Computed values

Compound; Space group; Case; Functional; Remark; Surface energy γ [J/m^2]; expt.
HgMgSeTe; R3m; (11-20) surface, 13.5 Å film; PBE; -; 0.19; -
orthorhombic C5HfNb2Ta2 (010); No. 44; 9.0 Å thick film; r2SCAN; -; 1.61; -
rhombohedral ordered Hf0.5Ti0.5C (10-10); No. 166; 5.5 Å thick film; r2SCAN; doubtful: it includes the strain energy of another functional's geometry; 4.13; -
rhombohedral AlGaO3 (11-20); No. 161; 4.9 Å thick film; PET-OMat-S+D3(BJ) (machine-learned potential); -; 1.86; -
hexagonal CNb (10-10); No. 194; 10.7 Å thick film; PBE; doubtful: it includes the strain energy of another functional's geometry; 2.51; CNb (Fm-3m): mean surface energy 2.35 J/m²
In3N2As; Imm2; (100) surface, 3.7 Å film; LDA; doubtful: it includes the strain energy of another functional's geometry; 0.80; -
monoclinic BiSbTe4 (010); No. 12; 9.2 Å thick film; PET-OMAD-S (machine-learned potential); -; 0.25; -
orthorhombic Ge2Si2TaW (010); No. 38; 7.0 Å thick film; PET-MAD-S 1.6 (machine-learned potential); -; 1.86; -
ferroelectric orthorhombic HfO2 (100); -; 5.3 Å thick film; PBE; doubtful: the cells may differ in a second way, such as a distortion that only some of them made, so their differences needn't come from the stated change; 1.19; -
trigonal AlAsInSb (11-20); No. 156; 4.3 Å thick film; SevenNet-0 (machine-learned potential); -; 0.28; -
TeSe; C2; (100) surface, 5.6 Å film; PBEsol; -; 0.33; -
CdMnTe2; P3m1; (11-20) surface, 4.5 Å film; PBEsol; not the ground state; 0.29; -
delta′-NTi2 (110); -; 5.8 Å thick film; LDA; doubtful: it includes the strain energy of another functional's geometry; 3.33; -
HfGeO4; Cmmm; (100) surface, 13.1 Å film; PBE; -; 0.82; -
AlSb; F-43m; (110) surface, 10.9 Å film; PET-OMAD-S+D3(BJ) (machine-learned potential); -; 0.86; -
alpha-PbO2-type SnO2; Pbcn; (001) surface, 10.6 Å film; PBE; -; 1.36; -